Calculated properties

* bare Mo(110), surface Mo atom (bonded to 10 Mo, and to N of the adsorbate; level with the adsorbate-free surface's top heavy atom; one of 3 alike) beside intact adsorbed N2O, coverage 0.89 per nm²: RPBE ΔSCF on r2SCAN+rVV10 geometries (remark: at best metastable, as a reacted form is lower) Mo 3d5/2 XPS peak position on a Fermi-referenced binding-energy scale calibrated with one measured line 227.79 eV, ΔBE(Mo 3d5/2) vs. the substrate peak -0.11 eV